Calculated properties

| Compound | Symmetry | System | Functional | Result |
|---|---|---|---|---|
| tetragonal PbF4 | #139 | - | PBE+D3(BJ) | CBM effective mass 0.75 m0 |
| trigonal SnC(11-20) surface | #156 | 3.5 Å film | GGA-PBEsol | specific surface energy 0.85 J m-2 |
| orthorhombic MoW(010) surface | #65 | 6.7 Å film | EAM (force field) | specific surface energy 2.38 J m-2 |
| tetragonal WGeSi | #107 | - | DFT-LDA | near-Fermi-level density of states (DOS, window half-width ≈ 0.2 eV) 0.157 states/eV per atom; Fermi-surface average of v_F 4.981 10⁵ m/s |